Crystal; Method; Remark; Height of the H atom above the sheet's outer atomic plane (charge 0) [Å]; Bader charge of the H atom (charge 0) [e]; Net spin moment (charge -1) [μB]; Distance from the H atom to its nearest neighbour, Zr (charge -1) [Å]; Height of the H atom above the sheet's outer atomic plane (charge -1) [Å]; Bader charge of the H atom (charge -1) [e]
adatom of H on free-standing monolayer ZrNCl (β); hybrid DFT (HSE06); "the same atoms are lower as another defect; such sites, shapes and spins missed their lab check"; 3.50; 0.00; 0.0; 1.80; 0.41; -0.45